Calculated properties

With HISS, we obtain for neutral Ga_N (next to 1 Ga) in Ca2InGaN2 in P4mm, #99 (calculated in a cell of 24 atoms) a density of states within about 0.4 eV of the Fermi level of 0.161 states/eV per atom. With GGA-PBEsol, we obtain for Si_C in MAX-phase Ti2GaC (with 12.5% silicon) a density of states within about 0.4 eV of the Fermi level of 0.426 states/eV per atom. Calculations on PuRuB4 in Cmmm, #65 with r2SCAN-L (remark: not the ground state) yield a density of states within about 0.4 eV of the Fermi level of 0.506 states/eV per atom, a spin polarisation near the Fermi level of 51.48 % and a largest spin moment on one atom of 4.523 μB. With HSE, we obtain for neutral Pt_Ge (site 2 of 3) in Ca2NbPt3Ge4 in P-4m2, #115 (calculated in a cell of 30 atoms) a density of states within about 0.4 eV of the Fermi level of 0.402 states/eV per atom. With WC, we obtain for Ge_Si in Ta5B2Si in Fmmm, #69 (site fraction 1/4) a density of states within about 0.4 eV of the Fermi level of 0.343 states/eV per atom. Calculations on Sb_Se (site 1 of 3) in TaW3S2Se6 in P-6m2, #187 (site fraction 1/18) with r²SCAN yield a density of states within about 0.4 eV of the Fermi level of 0.198 states/eV per atom. Calculations on Cd_Ga in WCr4Ga in F-43m, #216 (site fraction 1/4) with MS2 yield a density of states within about 0.4 eV of the Fermi level of 0.561 states/eV per atom. Calculations on MgNi3B in Pm-3m, #221 with AM05 (remark: doubtful: the average over energy may be far from the value at the Fermi level itself, and can even change the other way) yield a density of states within about 0.4 eV of the Fermi level of 0.548 states/eV per atom. Calculations on Ta3Si2 in P4/mbm, #127 with GGA-PBEsol yield a density of states within about 0.4 eV of the Fermi level of 0.530 states/eV per atom, a shear modulus (Hill average) of 121.3 GPa, a Young's modulus (Hill average) of 308.3 GPa, an elastic constant C11 of 375.1 GPa, an elastic constant C12 of 157.2 GPa and an elastic constant C13 of 160.7 GPa. With GGA-PBEsol, we obtain for In_Zn in La2FeZnC in P4/mmm, #123 (site fraction 1/6) (remark: doubtful: the cells may be in different spin or electronic states, so their differences needn't come from the stated change) a density of states within about 0.4 eV of the Fermi level of 0.709 states/eV per atom, a net spin moment of the cell of 0.089 μB and a largest spin moment on one atom of 1.006 μB. Calculations on Hf2AlGe4 in P-4m2 with r²SCAN yield a density of states within about 0.4 eV of the Fermi level of 0.261 states/eV per atom. Calculations on Pt_Hf in Hf2Si in I4/mcm, #140 (site fraction 1/16) with GGA-PBEsol yield a density of states within about 0.4 eV of the Fermi level of 0.555 states/eV per atom.